formula  symmetry  case  method  remark  result
Hf2SnGeO8  Pmmm  -  HSE06@PBE  -  calculated max. energy gap near E_F 3.736 eV; calculated E_gap (HOMO-LUMO) 3.736 eV
Ga2AlN2P  Imm2  (100) surface, 10.2 Å film  hybrid DFT (HSE06)  -  CBM depth below vacuum 3.4 eV
ordered InAs0.6Sb0.4  C2/m  neutral point defect V_Sb, 30-atom cell, chemical potentials of the pure elements  DFT (LDA)  doubtful: it includes the strain energy of another functional's geometry  formation energy 0.3 eV
molybdenum aluminum carbide Mo2AlC  R3m  (11-20) surface plane, d_slab = 7.5 Å  DFT (LDA)  -  calculated E_gap 0.0 eV
intermetallic FeRh2Co  I-4m2  -  MACE-MPA-0 (machine-learned potential)  -  minimum optical phonon frequency ω_min at the Γ point (imaginary modes negative) 139.4 cm-1
La2SeSTe4  Amm2  -  DFT (r2SCAN)  -  DOS within ~0.2 eV of E_F 0.155 states/eV per atom
alpha-SnO  P4/nmm  Cd substituting for Sn, 1 in 16  r2SCAN+rVV10  -  substitutional energy 0.6 eV
InAl3As2P2  Pmm2  -  DFT (r2SCAN)  -  isotropic aggregate V_S 3.437 km/s; Θ_D (elastic) 401.0 K